First-principles data

When one Kr atom in GeS2 with an amorphous structure (at one cell's bottleneck, centred 2.32 Å from the nearest atom of the undisturbed glass, closest contact Kr to S 3.10 Å, at the transition state) is calculated with r2SCAN+rVV10 (remark: a learned potential made the glass), the Bader charge of Kr is 0.00 e, the largest displacement of an atom of the glass is 1.18 Å and the strain energy of the glass is 0.55 eV.